DFT results

YAgSn2S4 [P2/m], +1% uniaxial strain along [001]; HSE06 hybrid DFT; calculated smallest direct gap: 1.376 eV
beta-Ga2O3 [C2/m], +1% uniaxial strain along [010]; DFT (PBEsol); calculated smallest direct gap: 2.196 eV [observed: unstrained Ga2O3 (β, C2/m): smallest direct gap = 4.9 eV (ARPES)]